DFT results

Formula, Space group, Theory, Result
hexagonal La2NiSi3, #191, DFT-r2SCAN, La 5d PDOS per atom integrated over occupied states 2.2; La 5d-band center vs. EF (occupied states) -2.35 eV; La 4f PDOS per atom integrated over occupied states 0.2; La 4f-band center vs. EF (occupied states) -1.75 eV; Ni 3d PDOS per atom integrated over occupied states 8.9; Ni 3d-band center vs. EF (occupied states) -1.92 eV
monoclinic Mg8Ni2In, #12, DFT-r2SCAN, Ni 3d PDOS per atom integrated over occupied states 9.2; Ni 3d-band center vs. EF (occupied states) -1.57 eV; In 5s PDOS per atom integrated over occupied states 1.7; In 5s-band center vs. EF (occupied states) -5.64 eV; In 5p PDOS per atom integrated over occupied states 3.7; In 5p-band center vs. EF (occupied states) -2.35 eV
orthorhombic SrGdCuSe2S, #63, DFT-r2SCAN, Gd 5d PDOS per atom integrated over occupied states 2.0; Gd 4f PDOS per atom integrated over occupied states 7.1; DOS-weighted average of E − E_VBM over occupied Gd 4f states -4.82 eV; Cu 3d PDOS per atom integrated over occupied states 9.7; DOS-weighted average of E − E_VBM over occupied Cu 3d states -1.83 eV; Se 4p PDOS per atom integrated over occupied states 4.9
KUO2(NO3)3, C2/c, DFT-r2SCAN, K 3p PDOS per atom integrated over occupied states 6.0; DOS-weighted average of E − E_VBM over occupied K 3p states -10.52 eV; U 6d PDOS per atom integrated over occupied states 1.7; DOS-weighted average of E − E_VBM over occupied U 6d states -3.24 eV; U 5f PDOS per atom integrated over occupied states 2.6; DOS-weighted average of E − E_VBM over occupied U 5f states -1.29 eV